Simulation summary

| crystal | space group | system | theory | remark | result |
|---|---|---|---|---|---|
| GaAlS3 | Cm | (010) surface, 7.2 Å film | HSE06@PBE | - | IP 6.21 eV |
| monoclinic CoZn3O4 | #6 | point defect Mg_Zn (site 3 of 3), 1 out of 12 | PBE | doubtful: it includes the strain energy of another functional's geometry | substitutional energy -2.33 eV |
| tetragonal CsMn2P2 | #139 | - | SCAN | doubtful: it includes the strain energy of another functional's geometry | formation energy per atom -0.54 eV/atom |
| trigonal Ga2TeSe | #164 | two-dimensional crystal, 3-layer-thick film | revPBE+D3(BJ) | doubtful | IP 4.70 eV |
| In3GaAl2As6 | Pm | - | revPBE+D3(BJ) | - | electron effective mass 0.03 mₑ |
| WMoSe4 | C2/m | sheet, 1 layer | PBE+D3(BJ) | - | IP 5.17 eV |
| hexagonal ZrMoN2 | #187 | - | PBEsol | - | density of states within about 0.2 eV of the Fermi energy 0.260 states/eV per atom; Fermi velocity averaged over the Fermi surface 2.411 10⁵ m/s; G_VRH 179.5 GPa; E_VRH 449.4 GPa; elastic constant C11 519.8 GPa; elastic constant C12 174.6 GPa |
| Zn2STe | P3m1 | - | vdW-DF-C09 | - | mean atomic volume 23.5 Å³ per atom |